Simulation summary

wurtzite GaN (space group P63mc), Sc–vacancy defect pair (Sc_Ga–V_Ga), charge 0, spin 3/2, about Cs symmetry, nucleus: Ga with 4 N at 1.93 to 1.94 Å, 1.94 Å from the atom with the most spin, mean of 2 alike; PBEsol on HSE06 geometries; quadrupole coupling eQVzz/h of ⁶⁹Ga: 6.38 MHz; net spin on the atom (in its Voronoi cell): 0.002 electrons